crystal, system, functional, remark, vertical transition level for charge +1 to 0 above the VBM of 4H-SiC [eV], "reorganization energy in the final charge state, q = +1 → 0 [eV]", ΔQ = (Σ mi ΔR_i²)^½ between charge states +1 and 0 [amu^½ Å]
interstitial C near the interface of nitrided SiO2 on the polar faces of 4H-SiC, "5.5 Å into the amorphous SiO2 from interface 1, the Si face, (0001), of 4H-SiC against nitrided SiO2, bonded to 1 O + 1 Si at charge +2, bonded to 1 O + 2 Si at charge -1", HSE06, one site in one model; a metastable level; includes a wider rearrangement of the stack; this method missed its lab check; includes rebonding, 2.75, 2.62, 9.6